Computed values

With r²SCAN, we obtain for wurtzite cuprous iodide in P6$_3$mc, #186 a relative energy of the rock-salt structure of 225 meV atom⁻¹. With r²SCAN, we obtain for Pm5Cu6 in Cmmm (remark: 4f moments left out) a net magnetic moment μ of 0.0 Bohr magnetons per atom. With r²SCAN+rVV10, we obtain for In$_3$Se in R$\bar{3}$m, #166 a shear elastic modulus of 20 GPa and a modulus of elasticity of 52 GPa. With r²SCAN, we obtain for SnGe$_2$O$_6$ in P4$_2$/mnm, #136 an average volume per atom of 10 Å^3/atom.